{"compound": "a shorted capacitor of wurtzite Al0.67Sc0.33N (0001) between Ti-ended TiN(111) electrodes", "system": "8 cation planes thick, ordered alloy with zigzag chains of the rarer cation, rock-salt TiN strained to fit the film, abrupt single-domain model, with 1 N removed and 1 O added for each outermost cation at its top interface, polarized away from the top interface", "method": "RPBE on r2SCAN+rVV10 geometries", "remark": "the same calculation in HSE06 missed its lab check; the electrode is strained by up to 5.6%", "electron barrier height for polarization directed away from the interface [eV]": 0.95, "electron barrier Φe at the interface with positive bound polarization charge [eV]": 1.60, "Φp (P pointing away from the interface) [eV]": 2.11, "hole barrier height for polarization directed toward the interface [eV]": 1.46}
{"compound": "ferroelectric Pca2_1 HfO2(001) film sandwiched between Pd(111) electrodes under short-circuit conditions", "system": "8 cation monolayers, single-domain state, abrupt contacts to face-centred cubic Pd strained onto the film, P defined relative to centrosymmetric cubic fluorite", "method": "TASK on r2SCAN+rVV10 geometries", "remark": "the same calculation in HSE06 missed its lab check; the electrode is strained by up to 5.3%; an electrode reconstructed", "electron barrier height for polarization directed away from the interface [eV]": 3.26, "electron barrier Φe at the interface with positive bound polarization charge [eV]": 4.04, "Φp (P pointing away from the interface) [eV]": 2.62, "hole barrier height for polarization directed toward the interface [eV]": 1.84}
{"compound": "a shorted capacitor of polar (Pca21) Hf0.5Zr0.5O2 (111) between Ru(0001) electrodes", "system": "6 cation planes thick, ordered alloy, hcp Ru strained to fit the film, abrupt single-domain model, polarization counted from cubic fluorite, with Ta in place of the metal of the electrode's first plane at its top interface, polarized toward the top interface", "method": "PBEsol on r2SCAN+rVV10 geometries", "remark": "the same calculation in HSE06 missed its lab check; the film became distorted at an interface", "electron barrier height for polarization directed away from the interface [eV]": 1.50, "electron barrier Φe at the interface with positive bound polarization charge [eV]": 1.01, "Φp (P pointing away from the interface) [eV]": 2.52, "hole barrier height for polarization directed toward the interface [eV]": 3.00}
{"compound": "a shorted capacitor of wurtzite AlN (0001) between Ru(0001) electrodes", "system": "8 cation planes thick, hcp Ru strained to fit the film, abrupt single-domain model, with 2/3 N added for each outermost cation at its top interface, polarized toward the top interface", "method": "LDA on r2SCAN+rVV10 geometries", "remark": "the same calculation in HSE06 missed its lab check", "electron barrier height for polarization directed away from the interface [eV]": 2.69, "electron barrier Φe at the interface with positive bound polarization charge [eV]": 2.63, "Φp (P pointing away from the interface) [eV]": 1.64, "hole barrier height for polarization directed toward the interface [eV]": 1.69}
{"compound": "ferroelectric orthorhombic (Pca2_1) Hf0.5Zr0.5O2(111) sandwiched between short-circuited Rh(111) electrodes", "system": "6 cation planes thick, ordered alloy, fcc Rh strained to fit the film, abrupt single-domain model, polarization counted from cubic fluorite, with 1/2 F added for each outermost cation at its top interface, polarized toward the top interface", "method": "LDA on r2SCAN+rVV10 geometries", "remark": "the same calculation in HSE06 missed its lab check; rough, as the potential in the film isn't linear; the film became distorted at an interface", "electron barrier height for polarization directed away from the interface [eV]": 1.90, "electron barrier Φe at the interface with positive bound polarization charge [eV]": 2.13, "Φp (P pointing away from the interface) [eV]": 2.15, "hole barrier height for polarization directed toward the interface [eV]": 1.92}
{"compound": "monoclinic-phase (P21/c) HfO2 (001) capacitor with shorted O-terminated RuO2(100) top and bottom electrodes", "system": "8 cation planes thick, clamped to the polar phase's lattice, twofold axis a along the polar phase's long axis, rutile RuO2 strained to fit the film, single domain", "method": "LDA on r2SCAN+rVV10 geometries", "remark": "the same calculation in HSE06 missed its lab check; an electrode reconstructed; an interface reacted", "mean of the top- and bottom-electrode barrier heights for electrons [eV]": 2.52, "valence band offset to the electrode Fermi level, averaged over both interfaces [eV]": 1.45}
{"compound": "ferroelectric Pca2_1 ZrO2(001) film sandwiched between Ti-terminated TiN(111) electrodes under short-circuit conditions", "system": "8 cation planes thick, rock-salt TiN strained to fit the film, abrupt single-domain model, polarization counted from cubic fluorite, with 1/2 O removed and 1/2 N added for each outermost cation at its top interface, polarized toward the top interface", "method": "TASK on r2SCAN+rVV10 geometries", "remark": "the same calculation in HSE06 missed its lab check; a band edge is near the Fermi level in r2SCAN+rVV10, so carriers may spill into the film; electrons in the film probably pin an interface's barrier", "electron barrier height for polarization directed away from the interface [eV]": 1.01, "electron barrier Φe at the interface with positive bound polarization charge [eV]": 0.07, "Φp (P pointing away from the interface) [eV]": 4.14, "hole barrier height for polarization directed toward the interface [eV]": 5.07}